Relaxed structures from a DFT study of interstitial N at the threading edge (a-type) dislocation in GaN (P63mc)

They can include metastable forms and reference structures, such as a clean host or a free molecule. Learned potentials proposed many of the starting structures, and made any amorphous part.

The defect in the dipole's cell (Ga340N341, charge +3), relaxed in r2SCAN:
681
Lattice="27.1054 0 -0.0001 1.511 27.6512 -0.0001 0 0 10.3674" pbc="T T T"
Ga 12.82 1.768 0
Ga 26.247 1.754 0
Ga 2.555 1.93 0.004
Ga 9.426 1.94 0.004
Ga 5.995 2.107 0.004
Ga 4.124 4.715 0.012
Ga 7.864 4.732 0.012
Ga 1.942 7.349 0.008
Ga 10.046 7.399 0.008
Ga 27.19 10.042 0
Ga 11.902 10.13 0
Ga 3.001 10.384 0.006
Ga 8.98 10.425 0.006
Ga 5.99 10.595 0.002
Ga 10.532 13.129 -0.001
Ga 4.45 13.281 0.004
Ga 7.519 13.302 0.005
Ga 2.9 15.981 0
Ga 9.048 16.023 0.001
Ga 5.972 16.067 0.001
Ga 19.594 18.021 0.004
Ga 22.469 18.039 0.004
Ga 16.683 18.414 0.001
Ga 25.375 18.478 0.002
Ga 13.674 18.605 -0.001
Ga 1.296 18.688 0.001
Ga 4.388 18.804 0
Ga 7.508 18.824 0
Ga 10.614 18.752 0
Ga 18.555 21.171 0.027
Ga 23.502 21.198 0.026
Ga 15.469 21.303 0
Ga 26.604 21.353 0
Ga 21.03 23.632 0.022
Ga 17.488 23.924 0.006
Ga 24.582 23.945 0.006
Ga 14.12 24.092 0
Ga 27.972 24.118 0.001
Ga 19.348 26.476 0.001
Ga 22.715 26.478 0.001
Ga 15.931 26.67 0.002
Ga 26.149 26.675 0.002
Ga 2.449 26.848 0.001
Ga 12.547 26.843 0.001
Ga 5.836 26.993 0
Ga 9.174 26.991 0
N 19.524 7.007 1.948
N 22.735 7.029 1.949
N 16.32 7.071 1.95
N 17.976 9.814 1.939
N 21.079 9.779 1.938
N 24.174 9.857 1.94
N 14.903 9.951 1.943
N 27.216 10.05 1.944
N 11.872 10.14 1.946
N 3.038 10.378 1.938
N 8.941 10.421 1.938
N 5.988 10.66 1.92
N 19.526 12.561 1.929
N 22.575 12.582 1.929
N 16.502 12.704 1.935
N 25.584 12.774 1.935
N 13.507 12.911 1.941
N 1.436 13.068 1.937
N 10.533 13.136 1.938
N 4.438 13.301 1.934
N 7.527 13.322 1.935
N 21.037 15.294 1.91
N 18.047 15.433 1.926
N 24.023 15.476 1.926
N 15.081 15.682 1.939
N 26.975 15.783 1.937
N 12.087 15.88 1.94
N 2.886 15.994 1.938
N 9.059 16.036 1.939
N 5.971 16.075 1.939
N 19.58 18.104 1.901
N 22.479 18.123 1.9
N 16.687 18.44 1.939
N 25.369 18.5 1.938
N 13.678 18.622 1.942
N 1.291 18.699 1.941
N 4.387 18.807 1.943
N 7.511 18.827 1.943
N 10.62 18.761 1.942
N 19.521 1.525 1.963
N 16.193 1.583 1.964
N 22.856 1.57 1.964
N 12.816 1.747 1.965
N 26.252 1.727 1.964
N 2.563 1.915 1.971
N 9.418 1.93 1.972
N 5.995 2.09 1.98
N 17.882 4.275 1.957
N 21.164 4.261 1.956
N 24.472 4.333 1.959
N 14.586 4.368 1.96
N 0.734 4.493 1.964
N 11.239 4.533 1.965
N 4.173 4.712 1.983
N 7.813 4.731 1.984
N 25.961 7.141 1.953
N 13.114 7.209 1.954
N 2.11 7.356 1.97
N 9.875 7.407 1.97
N 5.216 7.801 1.972
N 6.778 7.812 1.973
N 18.563 21.152 1.96
N 23.49 21.174 1.959
N 15.467 21.304 1.954
N 26.603 21.349 1.953
N 2.692 21.491 1.951
N 9.11 21.544 1.95
N 12.301 21.454 1.95
N 5.903 21.558 1.95
N 21.03 23.615 1.994
N 17.499 23.885 1.972
N 24.571 23.901 1.971
N 14.124 24.069 1.961
N 27.968 24.089 1.961
N 4.205 24.231 1.959
N 10.802 24.218 1.959
N 7.507 24.276 1.958
N 19.35 26.449 1.972
N 22.714 26.45 1.972
N 15.935 26.638 1.966
N 26.145 26.638 1.966
N 2.448 26.821 1.964
N 12.549 26.821 1.964
N 5.833 26.973 1.967
N 9.178 26.973 1.967
Ga 19.881 19.921 2.494
Ga 22.174 19.94 2.491
Ga 17.852 0.665 2.591
Ga 21.19 0.664 2.591
Ga 14.473 0.825 2.593
Ga 24.583 0.823 2.593
Ga 0.886 1.001 2.595
Ga 11.086 1.004 2.594
Ga 4.307 1.167 2.594
Ga 7.682 1.168 2.594
Ga 16.221 3.431 2.589
Ga 19.52 3.374 2.589
Ga 22.825 3.416 2.59
Ga 12.887 3.582 2.592
Ga 26.179 3.559 2.592
Ga 2.479 3.746 2.599
Ga 9.503 3.763 2.598
Ga 5.995 3.953 2.601
Ga 17.909 6.117 2.588
Ga 21.133 6.102 2.587
Ga 14.69 6.21 2.587
Ga 24.369 6.17 2.587
Ga 0.523 6.321 2.58
Ga 11.455 6.366 2.58
Ga 3.833 6.525 2.583
Ga 8.162 6.547 2.584
Ga 19.519 8.844 2.587
Ga 16.403 8.912 2.589
Ga 22.648 8.865 2.588
Ga 25.754 8.976 2.591
Ga 13.327 9.052 2.591
Ga 1.696 9.184 2.595
Ga 10.297 9.244 2.594
Ga 4.609 9.557 2.57
Ga 7.381 9.575 2.57
Ga 17.979 11.644 2.587
Ga 21.057 11.605 2.586
Ga 24.13 11.687 2.588
Ga 14.946 11.795 2.588
Ga 27.15 11.897 2.59
Ga 11.948 11.998 2.59
Ga 3.006 12.213 2.589
Ga 8.976 12.256 2.59
Ga 5.989 12.431 2.594
Ga 19.509 14.372 2.583
Ga 22.576 14.394 2.583
Ga 16.495 14.535 2.586
Ga 25.586 14.606 2.586
Ga 13.521 14.763 2.587
Ga 1.44 14.905 2.589
Ga 10.53 14.976 2.59
Ga 4.448 15.114 2.593
Ga 7.51 15.136 2.593
Ga 21.036 17.076 2.58
Ga 18.042 17.246 2.583
Ga 24.028 17.29 2.583
Ga 15.117 17.528 2.588
Ga 26.949 17.621 2.589
Ga 12.108 17.72 2.589
Ga 2.868 17.821 2.591
Ga 5.956 17.901 2.591
Ga 9.052 17.864 2.59
Ga 16.943 20.262 2.606
Ga 25.12 20.315 2.606
Ga 1.14 20.525 2.59
Ga 13.834 20.455 2.589
Ga 4.318 20.636 2.588
Ga 10.682 20.593 2.588
Ga 7.505 20.658 2.588
Ga 19.143 22.924 2.602
Ga 22.92 22.944 2.601
Ga 15.744 23.127 2.587
Ga 26.335 23.167 2.588
Ga 2.572 23.32 2.588
Ga 12.423 23.285 2.587
Ga 5.868 23.391 2.588
Ga 9.141 23.377 2.588
Ga 21.031 25.534 2.59
Ga 17.593 25.721 2.594
Ga 24.477 25.735 2.595
Ga 14.2 25.901 2.592
Ga 27.891 25.918 2.592
Ga 4.17 26.066 2.591
Ga 7.506 26.113 2.591
Ga 10.835 26.055 2.591
N 17.91 6.124 4.541
N 21.13 6.111 4.541
N 14.702 6.213 4.541
N 24.356 6.179 4.541
N 0.466 6.314 4.535
N 11.513 6.354 4.536
N 3.688 6.505 4.539
N 8.303 6.526 4.54
N 19.517 8.84 4.532
N 16.398 8.902 4.533
N 22.649 8.86 4.532
N 13.328 9.036 4.534
N 25.755 8.964 4.533
N 1.692 9.164 4.538
N 10.305 9.221 4.539
N 4.586 9.565 4.51
N 7.411 9.586 4.51
N 17.967 11.629 4.525
N 21.058 11.593 4.525
N 24.146 11.67 4.526
N 14.932 11.777 4.53
N 27.17 11.875 4.531
N 11.932 11.97 4.535
N 3.018 12.197 4.523
N 8.968 12.241 4.524
N 5.99 12.403 4.517
N 19.5 14.349 4.514
N 22.59 14.37 4.514
N 16.49 14.523 4.524
N 25.597 14.593 4.524
N 13.511 14.74 4.532
N 1.452 14.887 4.528
N 10.518 14.956 4.531
N 4.454 15.095 4.527
N 7.501 15.116 4.528
N 21.039 17.016 4.493
N 18.08 17.246 4.511
N 23.996 17.29 4.51
N 15.14 17.513 4.533
N 26.93 17.609 4.531
N 12.113 17.705 4.535
N 2.861 17.81 4.533
N 5.951 17.892 4.534
N 9.048 17.852 4.534
N 20.238 19.865 4.516
N 21.822 19.877 4.515
N 13.89 20.449 4.546
N 28.191 20.522 4.545
N 4.3 20.638 4.542
N 10.696 20.591 4.542
N 7.502 20.659 4.542
N 5.864 23.406 4.548
N 9.142 23.391 4.548
N 17.846 0.69 4.559
N 21.195 0.691 4.559
N 14.469 0.852 4.556
N 24.587 0.855 4.556
N 0.892 1.04 4.558
N 11.079 1.038 4.558
N 4.314 1.21 4.565
N 7.674 1.209 4.565
N 19.519 3.391 4.55
N 22.829 3.439 4.551
N 16.216 3.45 4.551
N 12.883 3.604 4.554
N 26.182 3.587 4.553
N 2.487 3.785 4.566
N 9.494 3.799 4.566
N 5.995 4.026 4.583
N 17.114 20.248 4.556
N 24.953 20.303 4.555
N 19.197 22.936 4.574
N 22.869 22.957 4.573
N 15.771 23.132 4.556
N 26.309 23.176 4.555
N 2.562 23.336 4.55
N 12.432 23.297 4.551
N 21.031 25.565 4.57
N 17.599 25.74 4.562
N 24.472 25.757 4.561
N 14.201 25.925 4.556
N 27.889 25.948 4.556
N 4.172 26.098 4.556
N 7.505 26.14 4.555
N 10.831 26.083 4.556
Ga 19.52 1.548 5.182
Ga 16.191 1.607 5.182
Ga 22.856 1.598 5.182
Ga 12.821 1.765 5.184
Ga 26.246 1.751 5.184
Ga 2.557 1.933 5.184
Ga 9.424 1.944 5.184
Ga 5.995 2.099 5.187
Ga 17.883 4.288 5.179
Ga 21.16 4.276 5.179
Ga 24.461 4.348 5.179
Ga 14.596 4.379 5.179
Ga 0.708 4.492 5.184
Ga 11.264 4.528 5.184
Ga 4.144 4.694 5.203
Ga 7.842 4.711 5.204
Ga 19.522 7.01 5.177
Ga 22.718 7.032 5.177
Ga 16.335 7.071 5.176
Ga 25.906 7.141 5.178
Ga 13.17 7.205 5.177
Ga 1.914 7.343 5.181
Ga 10.076 7.395 5.181
Ga 17.973 9.803 5.178
Ga 21.074 9.769 5.177
Ga 24.166 9.847 5.18
Ga 14.91 9.94 5.179
Ga 27.193 10.044 5.185
Ga 11.899 10.131 5.185
Ga 2.994 10.414 5.186
Ga 8.991 10.457 5.187
Ga 5.991 10.659 5.206
Ga 19.518 12.539 5.177
Ga 22.581 12.561 5.178
Ga 16.494 12.688 5.177
Ga 25.59 12.762 5.179
Ga 13.501 12.894 5.179
Ga 1.441 13.066 5.182
Ga 10.533 13.135 5.183
Ga 4.448 13.3 5.19
Ga 7.521 13.321 5.19
Ga 21.038 15.249 5.177
Ga 18.049 15.416 5.175
Ga 24.023 15.462 5.175
Ga 15.074 15.661 5.179
Ga 26.984 15.769 5.18
Ga 12.08 15.866 5.182
Ga 2.895 15.988 5.185
Ga 9.051 16.029 5.185
Ga 5.971 16.074 5.185
Ga 19.64 18.092 5.168
Ga 22.423 18.11 5.168
Ga 16.719 18.413 5.186
Ga 25.34 18.477 5.187
Ga 13.692 18.606 5.184
Ga 1.278 18.69 5.185
Ga 4.381 18.806 5.184
Ga 7.509 18.826 5.183
Ga 10.622 18.754 5.183
Ga 18.819 21.12 5.183
Ga 23.239 21.144 5.182
Ga 15.55 21.295 5.181
Ga 26.524 21.345 5.181
Ga 2.667 21.498 5.181
Ga 9.115 21.549 5.181
Ga 12.327 21.454 5.18
Ga 5.896 21.565 5.181
Ga 21.03 23.694 5.203
Ga 17.51 23.9 5.191
Ga 24.56 23.921 5.192
Ga 14.132 24.083 5.183
Ga 27.96 24.11 5.184
Ga 4.202 24.248 5.182
Ga 10.804 24.231 5.182
Ga 7.507 24.288 5.182
Ga 19.345 26.486 5.186
Ga 22.718 26.488 5.186
Ga 15.936 26.663 5.186
Ga 26.144 26.668 5.186
Ga 2.447 26.847 5.184
Ga 12.549 26.842 5.184
Ga 5.835 26.991 5.184
Ga 9.176 26.989 5.184
Ga 4.613 7.897 5.285
Ga 7.379 7.918 5.285
N 19.521 1.524 7.147
N 16.194 1.582 7.148
N 22.855 1.569 7.148
N 12.816 1.746 7.148
N 26.251 1.727 7.147
N 17.882 4.274 7.14
N 21.164 4.261 7.14
N 24.472 4.333 7.143
N 14.586 4.368 7.143
N 19.524 7.007 7.132
N 22.736 7.028 7.132
N 16.319 7.071 7.133
N 25.964 7.142 7.135
N 13.111 7.209 7.136
N 2.115 7.361 7.129
N 9.868 7.414 7.129
N 5.212 7.797 7.109
N 6.782 7.808 7.11
N 17.976 9.813 7.123
N 21.079 9.777 7.122
N 14.901 9.95 7.125
N 24.175 9.855 7.123
N 27.218 10.049 7.126
N 11.871 10.14 7.128
N 3.04 10.376 7.11
N 8.939 10.42 7.111
N 5.988 10.657 7.112
N 19.526 12.558 7.113
N 22.575 12.58 7.113
N 16.501 12.701 7.118
N 25.585 12.771 7.117
N 13.506 12.911 7.124
N 1.437 13.066 7.119
N 10.533 13.136 7.121
N 4.439 13.298 7.119
N 7.527 13.319 7.119
N 21.037 15.287 7.099
N 18.045 15.426 7.107
N 24.025 15.469 7.107
N 15.08 15.681 7.122
N 26.976 15.781 7.12
N 12.086 15.879 7.123
N 2.887 15.993 7.122
N 9.059 16.035 7.123
N 5.971 16.074 7.123
N 19.571 18.102 7.09
N 22.489 18.12 7.088
N 16.683 18.434 7.122
N 25.373 18.494 7.121
N 13.677 18.621 7.125
N 1.292 18.698 7.124
N 4.387 18.806 7.126
N 7.511 18.826 7.126
N 10.62 18.761 7.126
N 18.595 21.129 7.124
N 23.459 21.152 7.123
N 15.47 21.306 7.126
N 26.6 21.35 7.126
N 2.692 21.492 7.131
N 9.11 21.544 7.132
N 12.302 21.454 7.131
N 5.903 21.558 7.132
N 14.124 24.068 7.143
N 27.968 24.088 7.143
N 4.204 24.231 7.142
N 10.802 24.217 7.142
N 7.507 24.275 7.141
N 15.936 26.636 7.149
N 26.144 26.636 7.149
N 2.447 26.819 7.146
N 12.55 26.819 7.147
N 5.833 26.972 7.15
N 9.178 26.973 7.15
N 2.562 1.911 7.15
N 9.42 1.926 7.151
N 5.995 2.089 7.162
N 0.734 4.496 7.15
N 11.238 4.535 7.151
N 4.173 4.703 7.169
N 7.812 4.723 7.17
N 21.031 23.611 7.183
N 17.499 23.877 7.154
N 24.57 23.893 7.154
N 19.351 26.447 7.158
N 22.713 26.447 7.158
Ga 21.036 17.076 7.742
Ga 19.894 19.9 7.682
Ga 22.164 19.917 7.68
Ga 17.852 0.663 7.776
Ga 21.189 0.662 7.776
Ga 14.474 0.824 7.776
Ga 24.582 0.821 7.776
Ga 0.885 0.998 7.779
Ga 11.088 1.001 7.779
Ga 4.306 1.165 7.779
Ga 7.682 1.166 7.779
Ga 16.222 3.43 7.774
Ga 19.52 3.373 7.773
Ga 22.825 3.415 7.774
Ga 12.89 3.581 7.778
Ga 26.176 3.558 7.778
Ga 2.471 3.733 7.79
Ga 9.51 3.751 7.79
Ga 5.995 3.947 7.803
Ga 17.909 6.117 7.771
Ga 21.133 6.102 7.771
Ga 14.69 6.21 7.773
Ga 24.368 6.17 7.773
Ga 0.516 6.321 7.781
Ga 11.46 6.366 7.78
Ga 3.778 6.484 7.81
Ga 8.214 6.507 7.809
Ga 19.519 8.844 7.771
Ga 16.403 8.911 7.773
Ga 22.648 8.864 7.772
Ga 25.754 8.977 7.777
Ga 13.327 9.053 7.777
Ga 1.694 9.189 7.79
Ga 10.299 9.25 7.79
Ga 4.602 9.596 7.821
Ga 7.388 9.615 7.821
Ga 17.978 11.643 7.77
Ga 21.057 11.604 7.769
Ga 24.131 11.686 7.771
Ga 14.945 11.794 7.772
Ga 27.15 11.896 7.775
Ga 11.949 11.998 7.776
Ga 3.004 12.216 7.784
Ga 8.979 12.26 7.785
Ga 5.989 12.437 7.794
Ga 19.507 14.37 7.766
Ga 22.578 14.391 7.766
Ga 16.493 14.532 7.767
Ga 25.588 14.603 7.767
Ga 13.52 14.763 7.771
Ga 1.441 14.904 7.774
Ga 10.53 14.976 7.775
Ga 4.448 15.114 7.78
Ga 7.51 15.136 7.78
Ga 18.038 17.238 7.758
Ga 24.032 17.281 7.758
Ga 15.114 17.527 7.772
Ga 26.953 17.619 7.774
Ga 12.107 17.72 7.772
Ga 2.87 17.821 7.775
Ga 5.956 17.901 7.775
Ga 9.051 17.864 7.774
Ga 16.942 20.26 7.761
Ga 25.121 20.314 7.761
Ga 1.141 20.525 7.767
Ga 13.834 20.455 7.765
Ga 4.318 20.636 7.77
Ga 10.681 20.593 7.769
Ga 7.505 20.657 7.77
Ga 19.134 22.911 7.791
Ga 22.929 22.931 7.791
Ga 15.741 23.125 7.771
Ga 26.338 23.165 7.772
Ga 2.573 23.319 7.77
Ga 12.422 23.284 7.77
Ga 5.868 23.39 7.771
Ga 9.141 23.377 7.771
Ga 21.031 25.526 7.784
Ga 17.593 25.717 7.774
Ga 24.477 25.73 7.774
Ga 14.2 25.9 7.774
Ga 27.891 25.917 7.775
Ga 4.17 26.066 7.774
Ga 7.506 26.113 7.774
Ga 10.835 26.054 7.774
N 17.849 0.683 9.743
N 21.193 0.684 9.743
N 14.467 0.856 9.739
N 24.588 0.859 9.739
N 0.891 1.038 9.742
N 11.081 1.036 9.742
N 4.314 1.21 9.749
N 7.674 1.209 9.749
N 16.218 3.449 9.735
N 19.519 3.389 9.734
N 22.827 3.437 9.735
N 12.886 3.605 9.737
N 26.179 3.588 9.737
N 17.912 6.123 9.725
N 21.129 6.11 9.724
N 14.707 6.213 9.725
N 24.351 6.179 9.725
N 0.456 6.325 9.728
N 11.524 6.364 9.728
N 3.573 6.492 9.722
N 8.426 6.512 9.721
N 19.517 8.841 9.715
N 16.402 8.902 9.716
N 22.645 8.861 9.715
N 13.336 9.036 9.718
N 25.745 8.966 9.717
N 1.671 9.163 9.722
N 10.325 9.219 9.724
N 4.543 9.539 9.711
N 7.449 9.556 9.711
N 17.968 11.63 9.709
N 21.058 11.596 9.708
N 24.143 11.672 9.71
N 14.932 11.774 9.713
N 27.166 11.874 9.715
N 11.936 11.971 9.719
N 3.01 12.19 9.713
N 8.975 12.232 9.714
N 5.99 12.376 9.708
N 19.498 14.356 9.699
N 22.592 14.377 9.699
N 16.479 14.515 9.706
N 25.607 14.585 9.706
N 13.506 14.737 9.715
N 1.456 14.883 9.712
N 10.516 14.953 9.715
N 4.458 15.084 9.712
N 7.5 15.105 9.713
N 21.038 17.04 9.667
N 18.039 17.231 9.69
N 24.036 17.274 9.689
N 15.117 17.506 9.716
N 26.952 17.601 9.715
N 12.102 17.702 9.718
N 2.873 17.804 9.716
N 9.044 17.847 9.717
N 5.954 17.886 9.717
N 16.969 20.251 9.719
N 25.099 20.307 9.718
N 13.84 20.448 9.724
N 1.135 20.521 9.723
N 4.315 20.636 9.724
N 10.68 20.59 9.724
N 7.502 20.657 9.724
N 15.749 23.138 9.742
N 26.331 23.182 9.741
N 2.571 23.339 9.734
N 12.423 23.299 9.734
N 5.867 23.407 9.732
N 9.14 23.392 9.732
N 17.59 25.752 9.741
N 24.48 25.77 9.741
N 14.197 25.93 9.739
N 27.893 25.953 9.739
N 4.174 26.1 9.739
N 7.505 26.141 9.738
N 10.829 26.085 9.739
N 2.475 3.77 9.75
N 9.507 3.783 9.751
N 5.995 4.028 9.771
N 19.901 19.909 9.806
N 22.166 19.923 9.804
N 19.137 22.931 9.759
N 22.927 22.953 9.758
N 21.031 25.532 9.76
Ga 4.882 7.718 10.29
Ga 7.116 7.734 10.291
N 21.03 20.477 10.265
Ga 19.52 1.545 10.366
Ga 16.192 1.605 10.365
Ga 22.855 1.595 10.366
Ga 17.884 4.287 10.362
Ga 21.159 4.275 10.362
Ga 24.459 4.348 10.363
Ga 14.597 4.379 10.362
Ga 0.706 4.501 10.364
Ga 11.266 4.536 10.363
Ga 19.522 7.01 10.36
Ga 22.716 7.032 10.36
Ga 16.337 7.071 10.36
Ga 25.905 7.142 10.361
Ga 13.171 7.205 10.361
Ga 17.975 9.804 10.361
Ga 21.073 9.771 10.361
Ga 24.162 9.848 10.364
Ga 14.913 9.939 10.363
Ga 19.518 12.541 10.361
Ga 22.579 12.564 10.362
Ga 16.492 12.684 10.362
Ga 25.592 12.758 10.364
Ga 13.501 12.893 10.363
Ga 1.442 13.061 10.366
Ga 21.038 15.253 10.358
Ga 18.031 15.403 10.362
Ga 24.04 15.448 10.362
Ga 15.066 15.657 10.363
Ga 26.993 15.765 10.364
Ga 12.076 15.864 10.365
Ga 2.692 21.5 10.366
Ga 9.108 21.549 10.365
Ga 12.3 21.457 10.366
Ga 5.902 21.566 10.365
Ga 10.799 24.234 10.366
Ga 4.207 24.252 10.366
Ga 7.506 24.29 10.366
